We ran r2SCAN + T-matrix and Boltzmann transport on Nb on a lattice site in diamond-cubic germanium (charge +1, Nb relaxed off the site, like an interstitial beside a vacancy, no free-carrier scattering, 1e20 defects/cm³, 300 K, relaxation-time approximation) (remark: this method missed its lab check on dopants that give free carriers; rough, as its electronic state depends on the k-points) and found that its frequency up to which the spectral thermal conductivity integrates to 50% of κ_lat is 0.85 THz and its phonon mean free path ℓ at which the normalised accumulated κ is 50% is 1500 nm.
We ran HSE06 (partly with r2SCAN force constants) + T-matrix and Boltzmann transport on Co at an interstitial site in zinc-blende gallium monoarsenide (charge +1, 2 unpaired electrons, no free-carrier scattering, 1e20 defects/cm³, 300 K, relaxation-time approximation) (remark: the same calculation in r2SCAN missed its lab check on dopants that give free carriers; the defect's scattering is probably a little low; leaves out scattering by the defect's spin or reorientation) and found that its frequency up to which the spectral thermal conductivity integrates to 50% of κ_lat is 1.6 THz and its phonon mean free path ℓ at which the normalised accumulated κ is 50% is 220 nm.
We ran r2SCAN + T-matrix and Boltzmann transport on Ga-site Zn in corundum-type gallium sesquioxide (charge +1, 2 unpaired electrons, no free-carrier scattering, 1e20 defects/cm³, 300 K, relaxation-time approximation) (remark: this method missed its lab check on dopants that give free carriers; the defect's scattering is probably a little low; leaves out scattering by the defect's spin or reorientation; the change in the bonds probably reaches beyond the atoms calculated; sensitive to a small gap between the defect's levels) and found that its frequency up to which the spectral thermal conductivity integrates to 50% of κ_lat is 2.5 THz and its phonon mean free path ℓ at which the normalised accumulated κ is 50% is 66 nm.
We ran PBEsol (partly with r2SCAN force constants) + T-matrix and Boltzmann transport on Zn-site Sb in sphalerite zinc telluride (charge +1, no free-carrier scattering, 1e20 defects/cm³, 300 K, relaxation-time approximation) (remark: the same calculation in r2SCAN missed its lab check on dopants that give free carriers; the defect's scattering is probably a little low; from a small supercell, whose images affect the defect strongly) and found that its frequency up to which the spectral thermal conductivity integrates to 50% of κ_lat is 1.3 THz and its phonon mean free path ℓ at which the normalised accumulated κ is 50% is 60 nm.
We ran HSE06 (partly with r2SCAN force constants) + T-matrix and Boltzmann transport on P on Si's site in beta-Si3N4 (space group P63/m) (charge -3, P relaxed off the site, like an interstitial beside a vacancy, no free-carrier scattering, 1e20 defects/cm³, 300 K, relaxation-time approximation) (remark: the same calculation in r2SCAN missed its lab check on dopants that give free carriers; the defect's scattering is probably a little low; may not be converged in the phonon mesh; this method makes the pure crystal's conductivity far too high) and found that its frequency up to which the spectral thermal conductivity integrates to 50% of κ_lat is 2.7 THz and its phonon mean free path ℓ at which the normalised accumulated κ is 50% is 500 nm.
When C-site Co in 3C-carborundum (charge +2, 1 unpaired electron, Co relaxed off the site, like an interstitial beside a vacancy, no free-carrier scattering, 1e20 defects/cm³, 300 K, relaxation-time approximation) is calculated with HSE06 (partly with r2SCAN force constants) + T-matrix and Boltzmann transport (remark: the same calculation in r2SCAN missed its lab check on dopants that give free carriers; the defect's scattering is probably a little low; leaves out scattering by the defect's spin or reorientation; may not be converged in the phonon mesh; from a small supercell, whose images affect the defect strongly; rough, as a distortion around the defect is nearly unstable), the frequency up to which the spectral thermal conductivity integrates to 50% of κ_lat is 1.9 THz and the phonon mean free path ℓ at which the normalised accumulated κ is 50% is 1900 nm.